Formula	Symmetry	Method	Result
Co2AuZn3	Cmmm	DFT-r2SCAN	states at the Fermi level 0.23 per eV per atom
Sc6MgPt5	#71	DFT-r2SCAN	wavelength (dip in reflectance) 390 nm; reflectance (dip in reflectance) 28 %
Cs3Ce2PuSe6	C2/m	r²SCAN+rVV10	nearest neighbours (Pu–Se) 2.95 Å; nearest neighbours (Ce–Se) 2.99 Å; nearest neighbours (Cs–Se) 3.59 Å
Ca2Ag15In2	#166	DFT-r2SCAN	unscreened plasma energy of free electrons 5.09 eV; least unscreened plasma energy over polarisations 4.95 eV; lowest plasmon 7.76 eV; plasmonic quality −ε1/ε2 at 633 nm 2.8; sunlight absorbed by an opaque piece 16 %; daylight through a 10 nm film 44 %
Ti3IrS6	#148	DFT-r2SCAN	absorption of a small sphere in water (400 to 700 nm) 17 μm²/μm³; absorption of a small sphere in water (700 to 1350 nm) 9.8 μm²/μm³
Ba2SrO3	#70	DFT-r2SCAN	electron effective mass 0.53 m_e
Sr2NiB10	#55	DFT-r2SCAN	states at the Fermi level per eV per atom of its element (Sr 4d) 0.049; states at the Fermi level per eV per atom of its element (Ni 3d) 0.14; states at the Fermi level per eV per atom of its element (B 2p) 0.055
SrNbIr	P4/nmm	DFT-r2SCAN	quadrupole coupling size (Nb) 61.3 MHz; highest NQR line (Nb) 10.2 MHz
YMg10Ag2	Fmmm	DFT-r2SCAN	elastic constant (C11) 100 GPa; elastic constant (C12) 20.3 GPa; elastic constant (C13) 24.2 GPa; elastic constant (C22) 80.9 GPa; elastic constant (C23) 41.8 GPa; elastic constant (C33) 80.0 GPa
Cs4NaCr3Br12	#229	r²SCAN+U+rVV10	site moments (Cr) 3.39 μB
Li3PaU2S6	#12	DFT-r2SCAN	electrons per atom (filled shells, S 3p) 4.6; band centre from the Fermi level (filled shells, S 3p) -4.18 eV
MnCr3(PO4)6	#1	r²SCAN+U	energy above hull 73 meV/atom; density 3.15 g/cm³
Zr4TaIn3	#139	DFT-r2SCAN	unscreened plasma energy of free electrons 1.86 eV; least unscreened plasma energy over polarisations 1.66 eV; lowest plasmon 14.79 eV; sunlight absorbed by an opaque piece 43 %; daylight through a 10 nm film 17 %; width of hyperbolic range 0.00 eV
K3LaAc2S6	C2/m	r²SCAN+rVV10	mean Bader basin volume (K) 21.7 Å³; mean Bader basin volume (La) 21.8 Å³; mean Bader basin volume (Ac) 25.0 Å³; mean Bader basin volume (S) 37.2 Å³
La5Al2Te2	Cmce	r²SCAN+rVV10	calculated band gap with spin-orbit coupling 0.00 eV
Cu2GeTe2Se	#44	DFT-HSE06	calculated band gap 0.0 eV